YSc4N5 (space group C2/m, No. 12)
functional: PET-OMat-S (machine-learned potential)
polycrystalline shear modulus in the Voigt-Reuss-Hill approximation: 139.1 GPa
Hill-averaged Young's modulus: 332.4 GPa
ν (Hill average): 0.195
polycrystalline longitudinal sound velocity: 8.921 km s⁻¹
polycrystalline transverse sound velocity: 5.489 km s⁻¹
Debye temperature from elastic wave velocities: 783.6 K

In4Al2P3As3 (space group Cm)
functional: PBEsol
polycrystalline shear modulus in the Voigt-Reuss-Hill approximation: 32.90 GPa
Hill-averaged Young's modulus: 84.78 GPa
orientationally averaged effective hole mass (harmonic average): 0.133 mₑ

fluorite-type HgF2
functional: PBEsol
polycrystalline shear modulus in the Voigt-Reuss-Hill approximation: 16.26 GPa
Hill-averaged Young's modulus: 46.28 GPa
C11: 149.7 GPa
C12: 75.34 GPa
C44: 8.64 GPa

ordered Ta0.8Nb0.2C (space group R-3m, No. 166)
functional: PET-MAD-S 1.6 (machine-learned potential)
polycrystalline shear modulus in the Voigt-Reuss-Hill approximation: 135.8 GPa
Hill-averaged Young's modulus: 344.3 GPa
C11: 421.3 GPa
C12: 131.8 GPa
C13: 189.3 GPa
C33: 358.0 GPa

normal spinel MgAl2O4
functional: PBEsol
polycrystalline shear modulus in the Voigt-Reuss-Hill approximation: 98.42 GPa
Hill-averaged Young's modulus: 252.2 GPa
energy per atom referenced to the Imma structure: -48.17 meV per atom
measured: shear modulus 108.2 GPa (300 K), Young's modulus 275 GPa (spinel, ceramic, 298 K, grain size 50-200 um)

CaAgAs (space group P63/mmc, No. 194)
functional: PBEsol
polycrystalline shear modulus in the Voigt-Reuss-Hill approximation: 32.89 GPa
Hill-averaged Young's modulus: 83.65 GPa
C11: 144.1 GPa
C12: 71.50 GPa
C13: 28.22 GPa
C33: 67.09 GPa

Ga2AsBi (space group P-4m2, No. 115)
functional: PET-OMat-S (machine-learned potential)
remark: doubtful: the cell is unstable against strain in DFT
polycrystalline shear modulus in the Voigt-Reuss-Hill approximation: 26.32 GPa
Hill-averaged Young's modulus: 65.63 GPa
C11: 83.73 GPa
C12: 17.66 GPa
C13: 29.98 GPa
C33: 66.17 GPa

IrPt3Al4 (space group Pm, No. 6)
functional: PET-OMat-S (machine-learned potential)
polycrystalline shear modulus in the Voigt-Reuss-Hill approximation: 45.83 GPa
Hill-averaged Young's modulus: 123.8 GPa

Be2PI (space group P3m1, No. 156)
functional: PET-OMat-S+D3(BJ) (machine-learned potential)
polycrystalline shear modulus in the Voigt-Reuss-Hill approximation: 20.06 GPa
Hill-averaged Young's modulus: 51.91 GPa
C11: 136.1 GPa
C12: 47.51 GPa
C13: 7.92 GPa
C33: 46.83 GPa

cubic PbTiO3 (space group Pm-3m), started as Pmmm
functional: MACE-MPA-0 (machine-learned potential)
polycrystalline shear modulus in the Voigt-Reuss-Hill approximation: 89.14 GPa
Hill-averaged Young's modulus: 228.8 GPa
energy per atom referenced to the P4mm structure: 47.41 meV per atom
ν (Hill average): 0.283
polycrystalline longitudinal sound velocity: 6.067 km s⁻¹
polycrystalline transverse sound velocity: 3.335 km s⁻¹
measured: PbTiO3 (P4mm): Young's modulus 81 GPa (298 K); PbTiO3 (perovskite, P4mm): Poisson's ratio 0.2 (ceramic, approximate)

ordered Cs0.5Rb0.5SnI3 (space group P4/mmm, No. 123)
functional: PET-OMat-S+D3(BJ) (machine-learned potential)
polycrystalline shear modulus in the Voigt-Reuss-Hill approximation: 7.63 GPa
Hill-averaged Young's modulus: 20.01 GPa
C11: 42.82 GPa
C12: 4.93 GPa
C13: 4.96 GPa
C33: 43.00 GPa

ferrite (Fe)
functional: SevenNet-0 (machine-learned potential)
polycrystalline shear modulus in the Voigt-Reuss-Hill approximation: 55.56 GPa
Hill-averaged Young's modulus: 139.7 GPa
C11: 120.9 GPa
C12: 83.15 GPa
C44: 110.1 GPa
measured: shear modulus 83 GPa (bcc), Young's modulus 207 GPa (α, bcc, 298 K), C11 228 GPa (bcc, single crystal, 298 K), C12 136 GPa (bcc, single crystal, 298 K), C44 117 GPa (298 K, ambient conditions)

Sr2Cd4TlIn (space group R-3m)
functional: PET-OMAD-S (machine-learned potential)
polycrystalline shear modulus in the Voigt-Reuss-Hill approximation: 9.09 GPa
Hill-averaged Young's modulus: 25.15 GPa
C11: 53.17 GPa
C12: 29.79 GPa
C13: 25.79 GPa
C33: 57.10 GPa

wurtzite CdTe
functional: PBEsol
polycrystalline shear modulus in the Voigt-Reuss-Hill approximation: 13.61 GPa
Hill-averaged Young's modulus: 36.77 GPa
C11: 60.27 GPa
C12: 34.07 GPa
C13: 27.73 GPa
measured: CdTe (F-43m): shear modulus 14.2 GPa, Young's modulus 36.5 GPa (polycrystal, 298 K, hot-pressed)

Cs2WBr3I3 (space group R3m)
functional: SevenNet-l3i5 (machine-learned potential)
polycrystalline shear modulus in the Voigt-Reuss-Hill approximation: 3.58 GPa
Hill-averaged Young's modulus: 9.52 GPa
C11: 14.71 GPa
C12: 6.97 GPa
C13: 6.33 GPa
C33: 15.35 GPa

Na2O (space group Pn-3m, No. 224)
functional: PET-OMAD-S (machine-learned potential)
remark: doubtful: the cell is unstable against strain in DFT
polycrystalline shear modulus in the Voigt-Reuss-Hill approximation: 17.97 GPa
Hill-averaged Young's modulus: 45.77 GPa
C11: 40.83 GPa
C12: 30.05 GPa
C44: 37.83 GPa
ν (Hill average): 0.273

antifluorite Mg2Pb, with the lattice vectors of Mg2Sn
functional: LDA
polycrystalline shear modulus in the Voigt-Reuss-Hill approximation: 28.58 GPa
Hill-averaged Young's modulus: 72.41 GPa
C11: 83.95 GPa
C12: 35.73 GPa
C44: 32.01 GPa
ν (Hill average): 0.267
measured: unstrained Mg2Pb (Fm-3m): shear modulus 28.4 GPa (Voigt average from measured stiffnesses), Young's modulus 68.2 GPa, C11 71.7 GPa, C12 22.1 GPa, C44 30.9 GPa, Poisson's ratio 0.21

ordered ScSbSe0.5Te2.5 (space group Pm, No. 6)
functional: PET-MAD-S 1.6 (machine-learned potential)
polycrystalline shear modulus in the Voigt-Reuss-Hill approximation: 19.23 GPa
Hill-averaged Young's modulus: 46.87 GPa
ν (Hill average): 0.218
polycrystalline longitudinal sound velocity: 3.081 km s⁻¹
polycrystalline transverse sound velocity: 1.849 km s⁻¹
Debye temperature from elastic wave velocities: 193.8 K

VWC2 (space group P-6m2)
functional: PET-MAD-S 1.6 (machine-learned potential)
polycrystalline shear modulus in the Voigt-Reuss-Hill approximation: 92.10 GPa
Hill-averaged Young's modulus: 246.6 GPa
ν (Hill average): 0.339
polycrystalline longitudinal sound velocity: 6.331 km s⁻¹
polycrystalline transverse sound velocity: 3.125 km s⁻¹
Debye temperature from elastic wave velocities: 464.2 K

ordered GeS1.5Se0.5 (space group P3m1, No. 156)
functional: PBE+D3(BJ)
polycrystalline shear modulus in the Voigt-Reuss-Hill approximation: 22.51 GPa
Hill-averaged Young's modulus: 56.79 GPa
C11: 131.9 GPa
C12: 48.00 GPa
C13: 14.42 GPa
C33: 32.87 GPa

ordered Sn0.5Ge0.5S (space group P4/mmm, No. 123)
functional: PBEsol
remark: doubtful
polycrystalline shear modulus in the Voigt-Reuss-Hill approximation: 37.21 GPa
Hill-averaged Young's modulus: 93.75 GPa
C11: 110.0 GPa
C12: 69.69 GPa
C13: 13.71 GPa
C33: 171.4 GPa

Pt4In5Ga3 (space group P-43m)
functional: MACE-MPA-0 (machine-learned potential)
polycrystalline shear modulus in the Voigt-Reuss-Hill approximation: 18.26 GPa
Hill-averaged Young's modulus: 51.08 GPa
C11: 106.4 GPa
C12: 73.07 GPa
C44: 19.41 GPa
ν (Hill average): 0.399

KLi2AuO2 (space group I4mm, No. 107)
functional: PBE
polycrystalline shear modulus in the Voigt-Reuss-Hill approximation: 22.38 GPa
Hill-averaged Young's modulus: 58.85 GPa
C11: 66.66 GPa
C12: 37.74 GPa
C13: 41.51 GPa

3R-GaSe
functional: PET-MAD-S 1.6+D3(BJ) (machine-learned potential)
polycrystalline shear modulus in the Voigt-Reuss-Hill approximation: 19.34 GPa
Hill-averaged Young's modulus: 48.50 GPa
energy per atom referenced to the P-6m2 structure: 0.07 meV per atom